DFT results

FeCoOsSi (space group F-43m) was studied in r2SCAN meta-GGA, where its magnetic moment equals 1.25 μB/atom.

Ac2ThO4Br2 (space group I4/mmm) was studied in r²SCAN+rVV10, where its magnetic moment equals 0.00 μB/atom.

Within r2SCAN meta-GGA, Sr2CaAg2 (space group P4/mbm) is found to have a magnetic moment of 0.00 μB/atom.

NaPS2 (space group R-3m) was studied in HSE06 hybrid DFT, where its magnetic moment equals 0.00 μB/atom.

Na2SrMg(PO4)2 (space group P21/c) was studied in r2SCAN meta-GGA, where its magnetic moment equals 0.00 μB/atom.

Within r2SCAN meta-GGA, MgMnAu2 (space group Fm-3m) (remark: the magnetic order is undecided) is found to have a magnetic moment of 1.08 μB/atom.

Ba3Zr2O5(O2)2 (space group Immm) was studied in r²SCAN+rVV10, where its magnetic moment equals 0.00 μB/atom.

Ba2H3I (space group P-3m1) was studied in HSEsol, where its magnetic moment equals 0.00 μB/atom.

TmBS3 (space group P63/m) was studied in r2SCAN meta-GGA (remark: 4f moments left out), where its magnetic moment equals 0.00 μB/atom.

Within GGA-PBE, AlHfTaO6 (space group Fdd2) is found to have a magnetic moment of 0.00 μB/atom.

TlLuF4 (space group I4/mcm) was studied in r2SCAN meta-GGA, where its magnetic moment equals 0.00 μB/atom.

BaVTe3 (space group P63/mmc) was studied in GGA-PBE, where its magnetic moment equals 0.24 μB/atom.

Within r2SCAN meta-GGA, Mn6AlB2 (space group I4/mcm) is found to have a magnetic moment of 0.00 μB/atom.

Ca7Si2Sb2 (space group R-3m) was studied in r2SCAN meta-GGA, where its magnetic moment equals 0.00 μB/atom.

Sr2CrO3 (space group Immm) was studied in GGA-PBE, where its magnetic moment equals 0.00 μB/atom.

Within r2SCAN meta-GGA, CuZrF6 (copper(II) hexafluorozirconate) (space group I4/mmm) is found to have a magnetic moment of 0.00 μB/atom.

Within GGA-PBE, Sc4Rh3Ge4 (space group C2/m) is found to have a magnetic moment of 0.00 μB/atom.

Th2Pd2In (space group P4/mbm) was studied in r2SCAN meta-GGA, where its magnetic moment equals 0.00 μB/atom.

Within r²SCAN+rVV10, NiTeI6 (space group R3) is found to have a magnetic moment of 0.00 μB/atom.

TlNbO3 (space group C2/m) was studied in r2SCAN meta-GGA, where its magnetic moment equals 0.00 μB/atom.

RhO(OH) (space group Pmn21) was studied in GGA-PBE, where its magnetic moment equals 0.00 μB/atom.

Within r²SCAN+U, Na2MgGaF6 (space group R-3) is found to have a magnetic moment of 0.00 μB/atom.

Within r2SCAN meta-GGA, MnCoB4 (space group Pbam) is found to have a magnetic moment of 0.00 μB/atom.

Within r2SCAN meta-GGA, GeAsTe (space group R3m) is found to have a magnetic moment of 0.00 μB/atom.